Calculated properties

compound & case & functional & remark & result \\
\hline
clean Ru(0001) surface & F atom (bonded to 3 Ru of the surface; one of 2 alike) of reacted NF3 (split into N (on Ru) and 3 × F (on Ru)), 0.99 nm⁻² coverage & r²SCAN ΔSCF on r²SCAN+rVV10 geometries & its lab check passed, but had no case like this; other products may be lower & F 1s XPS peak position on a Fermi-referenced binding-energy scale calibrated with one measured line 683.10 eV \\
Si(100)-(2×1), with one H on each dimer atom & F atom (in C2HF3O2; bonded to C; one of 3 alike) of reacted CF3COOH (inserted into a surface Si-Si bond), coverage 0.85 per nm² & r²SCAN ΔSCF on r²SCAN+rVV10 geometries & other products may be lower & F 1s core-level binding energy (CLBE, from the surface's pre-adsorption vacuum level, aligned to one measured peak) 692.72 eV \\
hydroxylated monoclinic HfO2(-111), with 2.3 terminal OH and 2.3 bridging OH per nm² & F atom (in C2F3O2; bonded to C; one of 3 alike) of the adsorbed product of the step OH* + CF3COOH → O2CCF3* + H2O, coverage 0.76 per nm² & r²SCAN ΔSCF on r²SCAN+rVV10 geometries & its lab check passed, but had no case like this; the product may have lower forms & F 1s core-level binding energy (CLBE, from the surface's pre-adsorption vacuum level, aligned to one measured peak) 693.46 eV \\
OH-terminated amorphous Al2O3 (7.2 OH nm⁻²) & F atom (bonded to Si; F-Si 1.63 Å) of intact adsorbed SiF4, 0.90 nm⁻² coverage & r²SCAN ΔSCF on r²SCAN+rVV10 geometries & its lab check passed, but had no case like this; one small patch, and a learned potential made the glass; the surface is metastable, as it has a lower form; a bond of the surface opens & F 1s core-level binding energy (CLBE, from the surface's pre-adsorption vacuum level, aligned to one measured peak) 691.25 eV \\
α-cristobalite-type SiO2(101) with 4.9 CH3/nm² attached to surface silicon atoms & F atom (bonded to C of the surface) of reacted ClF3 (split into ClF (with no bond to the surface), CH3F (with CH3 from the slab, with no bond to the surface) and F (on Si)), 0.61 nm⁻² coverage & r²SCAN ΔSCF on r²SCAN+rVV10 geometries & its lab check passed, but had no case like this; other products may be lower & F 1s core-level binding energy (CLBE, from the surface's pre-adsorption vacuum level, aligned to one measured peak) 691.44 eV \\
ZrO2(-111) (monoclinic, clean surface) & F atom (bonded to 2 Zr of the surface) of reacted XeF2 (split into Xe (on Zr) and 2 × F (on Zr)), 0.75 nm⁻² coverage & PBEsol ΔSCF on r²SCAN+rVV10 geometries & its lab check passed, but had no case like this; other products may be lower & F 1s core-level binding energy (CLBE, from the surface's pre-adsorption vacuum level, aligned to one measured peak) 689.89 eV \\
amorphous Al2O3/amorphous InGaZnO4 heterostructure & added F atom (bonded to 2 Al at 1.83 to 1.98 Å with an angle of 134°; 0.1 Å into the amorphous Al2O3 from the interface) at an O vacancy with added 2 F (charge 0; 0.5 Å into the amorphous Al2O3 from the interface) in a stack & HSE06 ΔSCF & atoms' shifts narrowly missed their lab check; one small model of the interface; includes a wider rearrangement of the stack; atoms move off their sites & F 1s core-electron binding energy (CEBE) relative to Ev of amorphous InGaZnO4, after one-point calibration to experiment 683.08 eV \\
bare Ir(111) & F atom (bonded to Ir of the surface; one of 2 alike) of reacted NF3 (split into FN (on Ir) and 2 × F (on Ir)), coverage 0.98 per nm² & r²SCAN ΔSCF on r²SCAN+rVV10 geometries & its lab check passed, but had no case like this; other products may be lower & F 1s XPS peak position on a Fermi-referenced binding-energy scale calibrated with one measured line 681.74 eV \\
fluorinated β-Ga2O3(010), with 2.9 terminal F and 8.7 bridging F per nm² & surface F atom (bonded to Ga; level with the surface's top heavy atom; one of 4 alike) & HSE06 ΔSCF on r²SCAN+rVV10 geometries & its lab check passed, but had no case like this; the surface is metastable, as it has a lower form & F 1s ionization potential (IP, relative to vacuum, aligned to one experimental line) 690.61 eV \\
SiO2/Si(001) stack (structure 3) & added F atom (bonded to 1 Si at 1.61 Å; 0.1 Å into the Si from the interface) at a Si dangling bond (backed by three Si, a centre of the Pb family) with added F (charge 0; 0.5 Å into the Si from the interface) in a stack & r²SCAN ΔSCF on HSE06 geometries & atoms' shifts narrowly missed their lab check; one small model of the interface & binding energy of the fluorine 1s core level with respect to the top of the silicon valence band, calibrated on one measured line 685.24 eV \\
TiN(111), with a full layer of F in the places of the next N & surface F atom (bonded to 3 Ti; level with the surface's top heavy atom; one of 12 alike) & RPBE ΔSCF on r²SCAN+rVV10 geometries & its lab check passed, but had no case like this; an idealized termination & F 1s XPS peak position on a Fermi-referenced binding-energy scale calibrated with one measured line 685.79 eV \\
bare NiAl(110) & F atom (in F5W; bonded to W; one of 2 alike) of reacted WF6 (split into F5W (on Al and Ni) and F (on Al)), coverage 1.08 per nm² & RPBE ΔSCF on r²SCAN+rVV10 geometries & its lab check passed, but had no case like this; other products may be lower & F 1s XPS peak position on a Fermi-referenced binding-energy scale calibrated with one measured line 684.51 eV \\
bare W(110) & F atom (bonded to 2 W of the surface) of the adsorbed product of the step WF6 → WF5* + F*, coverage 0.88 per nm² & r²SCAN ΔSCF on r²SCAN+rVV10 geometries & its lab check passed, but had no case like this; the product may have lower forms & F 1s XPS peak position on a Fermi-referenced binding-energy scale calibrated with one measured line 684.33 eV \\
pristine RuAl (110) facet & F atom (bonded to Ta, and to Ru of the surface; one of 2 alike) of intact adsorbed TaF5, 1.00 nm⁻² coverage & r²SCAN ΔSCF on r²SCAN+rVV10 geometries & its lab check passed, but had no case like this & F 1s XPS peak position on a Fermi-referenced binding-energy scale calibrated with one measured line 684.34 eV \\
clean Rh(111) surface & F atom (bonded to 3 Rh of the surface; one of 2 alike) of reacted NF3 (split into N (on Rh) and 3 × F (on Rh)), 1.01 nm⁻² coverage & RPBE ΔSCF on r²SCAN+rVV10 geometries & its lab check passed, but had no case like this; other products may be lower & F 1s XPS peak position on a Fermi-referenced binding-energy scale calibrated with one measured line 682.67 eV \\
β-Si3N4 (0001) facet functionalized with NH2 at 6.0/nm² and NH at 6.0/nm² & F atom (bonded to B; one of 3 alike) of intact adsorbed BF3, 0.67 nm⁻² coverage & PBEsol ΔSCF on r²SCAN+rVV10 geometries & its lab check passed, but had no case like this & F 1s core-level binding energy (CLBE, from the surface's pre-adsorption vacuum level, aligned to one measured peak) 689.74 eV \\
clean, distorted cubic TaN(100) surface & F atom (bonded to Mo; 3.4 Å above the adsorbate-free surface's top heavy atom) of intact adsorbed MoF6, 0.65 nm⁻² coverage & RPBE ΔSCF on r²SCAN+rVV10 geometries & its lab check passed, but had no case like this; the thin slab distorts; the surface is metastable, as it has a lower form; the slab is probably too thin, so it may be 0.4 eV off; at best metastable, as a reacted form is lower & F 1s XPS peak position on a Fermi-referenced binding-energy scale calibrated with one measured line 682.85 eV \\
AlN(10-10) with one NH2 adsorbed at each top-layer Al site and one H at each top-layer N site & F atom (no bond to the surface; accepting 3 H bonds from N) of reacted HF (split into F (with no bond to the surface) and H (on N)), 1.08 nm⁻² coverage & PBEsol ΔSCF on r²SCAN+rVV10 geometries & its lab check passed, but had no case like this; other products may be lower & F 1s core-level binding energy (CLBE, from the surface's pre-adsorption vacuum level, aligned to one measured peak) 686.91 eV \\
clean CoSi2(111) surface with Si–Co–Si trilayer termination & F atom (bonded to Si; one of 2 alike) of intact adsorbed SiF2, 0.91 nm⁻² coverage & r²SCAN ΔSCF on r²SCAN+rVV10 geometries & its lab check passed, but had no case like this & F 1s XPS peak position on a Fermi-referenced binding-energy scale calibrated with one measured line 685.64 eV \\
clean Al(111) surface & F atom (in F5Mo; bonded to Mo, and to Al of the surface; one of 4 alike) of the adsorbed product of the step MoF6 → MoF5* + F*, 0.91 nm⁻² coverage & r²SCAN ΔSCF on r²SCAN+rVV10 geometries & its lab check passed, but had no case like this; the product may have lower forms & F 1s XPS peak position on a Fermi-referenced binding-energy scale calibrated with one measured line 685.38 eV \\
p(2×1)-O/Mo(110) (0.5 ML, threefold hollow) & F atom (in F4Mo; bonded to Mo; one of 3 alike) of reacted MoF6 (split into F4Mo (on Mo and O) and 2 × F (on Mo)), 0.89 nm⁻² coverage & r²SCAN ΔSCF on r²SCAN+rVV10 geometries & its lab check passed, but had no case like this; other products may be lower & F 1s XPS peak position on a Fermi-referenced binding-energy scale calibrated with one measured line 683.71 eV \\
fluorinated wurtzite ZnO(10-10), with 11.9 F per nm² & surface F atom (bonded to Hf of the adsorbate; level with the adsorbate-free surface's top heavy atom) beside reacted HfCl4 (split into Cl3Hf (on F, O and Zn) and Cl (on Zn)), 0.75 nm⁻² coverage & PBEsol ΔSCF on r²SCAN+rVV10 geometries & its lab check passed, but had no case like this; the surface is metastable, as it has a lower form; other products may be lower & F 1s core-level binding energy (CLBE, from the surface's pre-adsorption vacuum level, aligned to one measured peak) 691.47 eV \\